Computed values

When AgInGa4Te4Se4 (space group P-42m) is calculated with HSE06 hybrid DFT, the formation energy from the elements is -0.5 eV/atom.